At the DFT-r2SCAN level, NbVFe4 (F-43m) shows an unscreened plasma energy of the conduction electrons of 3.13 eV, an energy of the lowest-lying plasmon of 9.75 eV, a LSPR quality factor −ε′/ε″ (λ = 633 nm) of 0.12, a solar absorptance of an opaque sample of 38 %, a T$_{lum}$ (film thickness 10 nm) of 17 % and a mean imaginary part of the interband dielectric function from 800 to 2500 nm of 50.
According to r2SCAN+SOC, Fe$_2$Se$_3$O$_9$ (P6$_3$/m, hexagonal) has a MAE density of -0.22 MJ/m³ and a magnetic anisotropy ΔE of -0.14 meV per magnetic atom.
At the DFT-r2SCAN level, CrFePt2 (I-4m2) shows a cell volume per atom of 14.2 A^3/atom.
According to r2SCAN+rVV10, SeBr$_5$I (P-1, triclinic) has an avg. Bader charge (Se) of 0.63 e, an avg. Bader charge (I) of 0.24 e and an avg. Bader charge (Br) of -0.17 e.
At the r2SCAN+rVV10 level, C$_{14}$H$_{12}$N$_2$O$_4$ (P-1, triclinic) shows a main component V$_{zz}$ of the EFG tensor at N of -10.0 ×10²¹ V/m², a η of the EFG at N of 0.29, a magnitude of e²qQ/h at the N site of 4.96 MHz and a highest N NQR frequency of 4.08 MHz.
When B2S3 (phase not stated) is measured, the band gap is 3.7 eV. At the DFT-r2SCAN level, B$_2$S$_3$ (P2$_1$/c, monoclinic) shows a r2SCAN band gap without spin-orbit coupling of 2.29 eV.
At the r2SCAN+rVV10 level, C$_{10}$H$_{13}$NO (P2$_1$, monoclinic) shows an avg. Bader charge (C) of 0.16 e, an avg. Bader charge (H) of 0.07 e, an avg. Bader charge (O) of -1.26 e and an avg. Bader charge (N) of -1.31 e.
According to DFT-r2SCAN, Y$_2$OS (P4/nmm, tetragonal) has an avg. Bader charge (Y) of 1.70 e, an avg. Bader charge (O) of -1.49 e and an avg. Bader charge (S) of -1.92 e.
At the DFT-r2SCAN level, Cu$_2$Rh$_7$La$_3$ (R-3m, rhombohedral) shows an enthalpy of formation of -0.55 eV/atom.
At the r2SCAN+rVV10 level, CuSrSb (P-6m2, hexagonal) shows a calculated band gap E$_g$ of 0.00 eV.
At the DFT-r2SCAN level, Al$_4$MgSc (F-43m, cubic) shows an imaginary part of the dielectric constant due to interband transitions at 0.5 eV of 105, an imaginary part of the dielectric constant due to interband transitions at 0.75 eV of 71, an imaginary part of the dielectric constant due to interband transitions at 1 eV of 53, an imaginary part of the dielectric constant due to interband transitions at 1.25 eV of 34, an imaginary part of the dielectric constant due to interband transitions at 1.5 eV of 25 and an imaginary part of the dielectric constant due to interband transitions at 2 eV of 25.
According to DFT-r2SCAN, PbCa$_3$ (Pm-3m, cubic) has a shear modulus of elasticity of 28.8 GPa, an elastic modulus of 65.2 GPa, a Poisson's ratio ν of 0.13, a D$_{calc}$ of 4.25 g cm⁻³, a B of 29.6 GPa and an elastic anisotropy index Aᵁ of 0.06.
According to r2SCAN+rVV10 shifted to the HSE06 gap, AuK$_2$Br$_2$Cl$_2$ (Fmmm, orthorhombic) has a calculated absorption onset relative to the band gap of 0.25 eV, a direct absorption onset at α = 10 μm⁻¹ of 1.57 eV, an absorption coefficient at 589 nm from direct transitions of 0.00 per μm and a limiting efficiency of a 0.5-micrometre-thick solar cell based on the direct absorption spectrum of 10.7 %.
At the DFT-r2SCAN level, PdNi$_2$Hf (P4/mmm, tetragonal) shows a 5d-projected local density of states at the Fermi level per eV per hafnium atom of 0.12, a 3d-projected local density of states at the Fermi level per eV per nickel atom of 0.18 and a 4d-projected local density of states at the Fermi level per eV per palladium atom of 0.020.
According to DFT-HSE06, AlMnCoO$_4$ (P4$_1$22, tetragonal) has a size of the largest magnetic moment inside any manganese atomic sphere of 3.98 μ_B.
At the DFT-r2SCAN level, ZnIr$_2$Fe (P4/mmm, tetragonal) shows a minimum iron–iridium bond distance d$_{min}$ of 2.58 angstrom and a minimum iridium–zinc bond distance d$_{min}$ of 2.61 angstrom.
At the DFT-r2SCAN level, trigonal RbK2CmV2O8 (P-3m1, no. 164) shows a Cm-site μ$_{spin}$ magnitude (incl. SO coupling) of 6.16 μ_B.
According to DFT-r2SCAN, SnZn$_2$Pd$_4$Ti (P4/mmm, tetragonal) has a calculated band gap E$_g$ of 0.00 eV.
According to DFT-r2SCAN, TaAu3 (P-6m2) has a per-atom electron population of the occupied Ta(5d) states of 4.0, a tantalum 5d band centre (filled states only, Fermi level at zero) of -2.59 eV, a per-atom electron population of the occupied Au(5d) states of 9.7 and a gold 5d band centre (filled states only, Fermi level at zero) of -4.72 eV.
According to r2SCAN+U, NiCa$_2$AsO$_6$ (P2$_1$/m, monoclinic) has a ratio of bulk modulus to shear modulus of 1.96, a longitudinal wave velocity of 7.32 km/s, a v$_t$ of 4.03 km/s, an average sound velocity of 4.49 km/s, a T$_D$ of 610 K and a minimum lattice thermal conductivity κ$_{min}$ of 1.8 W m-1 K-1.
According to r2SCAN+U, Mn$_2$CuF$_9$ (C2/m, monoclinic) has a 3d-projected local density of states at the Fermi level per eV per copper atom of 0.017, a 3d-projected local density of states at the Fermi level per eV per manganese atom of 0.026 and a 2p-projected local density of states at the Fermi level per eV per fluorine atom of 0.003.
At the r2SCAN+rVV10 level, Sn$_3$InI$_8$ (R-3m, rhombohedral) shows a N(E$_F$) including spin-orbit coupling of 0.12 per eV per atom.
According to DFT-r2SCAN, Pd$_6$CoV (P4/mmm, tetragonal) has a log-log slope of magnetic moment versus volume of 1.06 and a B of 183 GPa.
At the DFT-r2SCAN level, Ga$_2$InAu$_2$ (P6$_3$/mmc, hexagonal) shows a minimum gold–gallium bond distance d$_{min}$ of 2.62 angstrom and a minimum gold–indium bond distance d$_{min}$ of 2.84 angstrom.